| Crystal | Case | Theory | Remark | Result |
|---|---|---|---|---|
| gas-phase reaction Hdmap → CH3CHCHN(CH3)CH3 + H2O | Hdmap: 1-dimethylamino-2-propanol | transition-state theory on CCSD(T)//PBE0-D3(BJ) with Lindemann falloff | the same calculation in ωB97M-V missed its lab check on main-group rates | log₁₀ of the unimolecular rate constant k_uni (s⁻¹) at 300 °C in 100 Pa of N2 -12.3 |
| subsurface F migration toward the (110) surface of Mo | the most weakly bound atom of an adsorbed layer of 5.3 F atoms/nm² (3 per cell), with the others left on the surface, from its most stable site 2.15 to 4.3 Å deep to that on the surface | r²SCAN+rVV10 + harmonic transition-state theory on rescaled rev-vdW-DF2 geometries and vibrations | not checked against measurements; the saddle leads to a state with another adatom moved | decadic logarithm of the 200 °C rate coefficient in s⁻¹ 4.8; decadic logarithm of the 300 °C rate coefficient in s⁻¹ 6.3; decadic logarithm of the 400 °C rate coefficient in s⁻¹ 7.3 |